According to TASK, an N vacancy near the interface of SiO₂ deposited on the polar faces of Al₀.₂₅Ga₀.₇₅N (5.8 Å into the Al₀.₂₅Ga₀.₇₅N from interface 2 (N-face (000-1) Al₀.₂₅Ga₀.₇₅N against SiO₂), site bonded to 2 Al + 2 Ga) (remark: one site in one model; includes a wider rearrangement of the stack; the same calculation in HSE06 missed its lab check) has a transition level above valence band of Al0.25Ga0.75N (+1/0) of 2.95 eV and a transition level above valence band of Al0.25Ga0.75N (0/-1) of 3.17 eV.
At the TASK level, an N dangling bond (backed by two Ga and one Al) with added F near the interface of Si3N4 on the polar faces of Al0.25Ga0.75N (1.1 Å into the Al0.25Ga0.75N from interface 2, the N face, (000-1), of Al0.25Ga0.75N against Si3N4) (remark: one site in one model; a lower structure may be missing; the passivant doesn't stay bonded at the defect; the defect moves or rebonds away from this site; the same calculation in HSE06 missed its lab check) shows a transition level above valence band of Al0.25Ga0.75N (0/-1) of 1.48 eV and a transition level above valence band of Al0.25Ga0.75N (-1/-2) of 1.52 eV.